{"formula": "MgTaRh2", "sg": "P4/mmm", "xc": "optB86b-vdW", "density of states within about 0.2 eV of the Fermi level [states/eV per atom]": 0.762, "mean Fermi velocity [10⁵ m/s]": 3.894}
{"formula": "MoV2C2", "sg": "R-3m", "case": "in the unit cell of TiV2C2", "xc": "TPSS", "density of states within about 0.2 eV of the Fermi level [states/eV per atom]": 0.743}
{"formula": "IrCoCu2Al4", "sg": "Cmm2", "xc": "DFT-PBEsol", "density of states within about 0.2 eV of the Fermi level [states/eV per atom]": 0.095, "shear modulus (Hill average) [GPa]": 95.73, "Young's modulus (Hill average) [GPa]": 242.7, "Poisson's ratio (Hill average)": 0.268, "longitudinal speed of sound in a polycrystal [km/s]": 6.168, "transverse speed of sound in a polycrystal [km/s]": 3.474}
{"formula": "TiMo6", "sg": "R-3m", "xc": "DFT-HSE06", "density of states within about 0.2 eV of the Fermi level [states/eV per atom]": 0.408}
{"formula": "HgGa4P4Te", "sg": "R3m", "case": "-3.6% isotropic strain within the (0001) plane", "xc": "DFT-r2SCAN", "density of states within about 0.2 eV of the Fermi level [states/eV per atom]": 0.138, "energy relative to the unstrained cell [meV/atom]": 29.93, "mean in-plane stress, positive in tension [GPa]": -5.956}
{"formula": "MgPt5", "sg": "Cmmm", "xc": "DFT (LDA)", "density of states within about 0.2 eV of the Fermi level [states/eV per atom]": 0.820}
{"formula": "ZnLa3O", "sg": "Pm-3m", "xc": "vdW-DF2", "remark": "doubtful", "density of states within about 0.2 eV of the Fermi level [states/eV per atom]": 0.738}
{"formula": "Pb3Se4", "sg": "C2/m", "xc": "DFT-PBEsol", "density of states within about 0.2 eV of the Fermi level [states/eV per atom]": 0.504, "shear modulus (Hill average) [GPa]": 10.17, "Young's modulus (Hill average) [GPa]": 27.71, "Poisson's ratio (Hill average)": 0.363, "longitudinal speed of sound in a polycrystal [km/s]": 2.497, "transverse speed of sound in a polycrystal [km/s]": 1.159}
{"formula": "HfNb2TaN4", "sg": "P3m1", "case": "in the unit cell of HfNb2VN4", "xc": "DFT (LDA)", "density of states within about 0.2 eV of the Fermi level [states/eV per atom]": 0.178}
{"formula": "dicopper tin trisulfide", "sg": "Imm2", "case": "-1% isotropic strain within the (001) plane", "xc": "DFT-PBEsol", "density of states within about 0.2 eV of the Fermi level [states/eV per atom]": 0.063, "energy relative to the unstrained cell [meV/atom]": 1.030, "mean in-plane stress, positive in tension [GPa]": -0.848}
{"formula": "Fe2Pd4CuPt", "sg": "Cmmm", "case": "at a pressure of 12 GPa", "xc": "v2-sregTM", "density of states within about 0.2 eV of the Fermi level [states/eV per atom]": 0.586, "spin polarisation near the Fermi level [%]": -38.22, "largest spin moment on one atom [μB]": 3.224}
{"formula": "CaAg2Si2", "sg": "I4/mmm", "xc": "TM", "density of states within about 0.2 eV of the Fermi level [states/eV per atom]": 0.278}
{"formula": "SrFeCoSi2", "sg": "I-4m2", "case": "+1.5% isotropic strain within the (001) plane", "xc": "DFT (LDA)", "density of states within about 0.2 eV of the Fermi level [states/eV per atom]": 0.571}
{"formula": "Cu2ZrP2", "sg": "P-3m1", "case": "+3% uniaxial deformation along [0001]", "xc": "vdW-DF3-opt1", "density of states within about 0.2 eV of the Fermi level [states/eV per atom]": 0.167}
{"formula": "diamond cubic tin", "xc": "HSE12s", "density of states within about 0.2 eV of the Fermi level [states/eV per atom]": 0.011}
{"formula": "TaMo2SiC4", "sg": "P3m1", "xc": "r2SCAN+SOC", "density of states within about 0.2 eV of the Fermi level [states/eV per atom]": 0.248}
{"formula": "Au2Cu2In", "sg": "C2/m", "xc": "DFT-PBEsol", "density of states within about 0.2 eV of the Fermi level [states/eV per atom]": 0.294, "resistivity times mean free path, ρλ (mean over directions) [10⁻¹⁶ Ω m²]": 8.862}
{"formula": "CsCl-type PdIn", "case": "-1.6% uniaxial deformation along [110]", "xc": "DFT-PBEsol", "density of states within about 0.2 eV of the Fermi level [states/eV per atom]": 0.343, "mean Fermi velocity [10⁵ m/s]": 10.13, "energy relative to the unstrained cell [meV/atom]": 1.091, "uniaxial stress, positive in tension [GPa]": -1.615}
{"formula": "InSnCu4", "sg": "F-43m", "xc": "SCAN", "density of states within about 0.2 eV of the Fermi level [states/eV per atom]": 0.226}
{"formula": "BaZn2SiGe", "sg": "Imm2", "xc": "DFT-HSE06", "density of states within about 0.2 eV of the Fermi level [states/eV per atom]": 0.217}
{"formula": "Y2Cu3Zn", "sg": "R-3m", "case": "in the unit cell of Y2Ir3Zn", "xc": "DFT-HSE06", "density of states within about 0.2 eV of the Fermi level [states/eV per atom]": 0.482}
{"formula": "LaPtGe2Sn", "sg": "I4mm", "xc": "r2SCAN+SOC", "density of states within about 0.2 eV of the Fermi level [states/eV per atom]": 0.270}
{"formula": "RbLi2Bi", "sg": "R3m", "xc": "DFT (LDA)", "density of states within about 0.2 eV of the Fermi level [states/eV per atom]": 0.058}
{"formula": "Ba5Mg", "sg": "P4/mmm", "xc": "DFT-PBEsol", "density of states within about 0.2 eV of the Fermi level [states/eV per atom]": 1.649, "shear modulus (Hill average) [GPa]": 6.41, "Young's modulus (Hill average) [GPa]": 15.71, "elastic constant C11 [GPa]": 20.45, "elastic constant C12 [GPa]": 2.97, "elastic constant C13 [GPa]": 7.50}